{"compound": "Ga5Ni", "space_group": "I4/mcm, no. 140", "method": "hybrid DFT (HSE06)", "remark": "doubtful", "near-Fermi-level density of states (DOS, window half-width ≈ 0.4 eV) [states/eV per atom]": 0.206}
{"compound": "ZrI2Cl", "space_group": "Amm2, no. 38", "system": "fluorine replacing chlorine, 12.5% F", "method": "HSE06+D3(BJ)", "remark": "doubtful", "calculated maximum bandgap in the neighbourhood of the Fermi energy [eV]": 0.921, "calculated energy separation between the highest filled and lowest empty states [eV]": 0.921}